Computed values

## Ca3VN3 [Cmcm]
HSE results
theoretical band gap: 1.9 eV

## RbNbI6 [R-3, #148]
GGA-PBEsol results
K_0: 11 GPa